Simulation summary

According to HSE06 hybrid DFT, N on O's site near the interface of amorphous HfO2 on amorphous In3GaZn2O8 (2.6 Å into the amorphous In3GaZn2O8 from interface 1, at a site bonded to 3 In + 1 Zn) (remark: one site in one model; a metastable level; the glass itself may hold the carrier; includes a wider rearrangement of the stack; not converged with the cell's size; its depth differs with its charge; this method missed its lab check) has a (+3/+2) charge transition level above the VBM of amorphous HfO₂ of 2.51 eV and an Ec − E(+3/+2), amorphous HfO₂ of 3.04 eV.

At the r2SCAN meta-GGA level, near-interface Mg_Hf in an a-HfO₂/a-SiO₂ stack (d = 0.2 Å from interface 2 into a-SiO₂, local coordination 7 × O) (remark: one site in one model; a metastable level in HSE06; includes a wider rearrangement of the stack; involves a charge at which the stack's own anions bond to each other; not converged with the cell's size; the same calculation in HSE06 missed its lab check) shows a (0/-1) charge transition level above the VBM of amorphous HfO₂ of 0.86 eV.

At the r2SCAN meta-GGA level, an O vacancy with added N near the interface of amorphous HfO2 on amorphous Al2O3 (0.1 Å into the amorphous Al2O3 from interface 1) (remark: one site in one model; one charge is only metastable; the glass itself may hold the carrier; the defect moves or rebonds away from this site; a nearby site is lower; a lower state of another sort isn't counted; includes a wider rearrangement of the stack; an unsure charge correction; its depth differs with its charge; the same calculation in HSE06 missed its lab check) shows a (+5/+4) charge transition level above the VBM of amorphous HfO₂ of -0.18 eV.